PET-OMAD-S (machine-learned potential) run on AlAs2B2Sb (space group P3m1) finished: bulk modulus B = 89 GPa
PET-OMat-S (machine-learned potential) run on CoFe5Pt4 (space group Pmmm) finished: bulk modulus B = 161 GPa
PET-OMAD-S (machine-learned potential) run on IrLaZn (space group Imma) finished: bulk modulus B = 121 GPa
r2SCAN run on Al2Ca2F2GeO8Si (space group C2) finished: bulk modulus B = 132 GPa
PBEsol run on CaCoH6Na (space group F-43m) finished: bulk modulus B = 47 GPa
SevenNet-0 (machine-learned potential) run on Fe2GeMnN (space group I4/mcm) finished: bulk modulus B = 132 GPa
PBEsol run on LaNi3Zn2 (space group Cmcm) finished: bulk modulus B = 92 GPa
SevenNet-l3i5 (machine-learned potential) run on S5Sc6Se (space group C2/m) finished: bulk modulus B = 92 GPa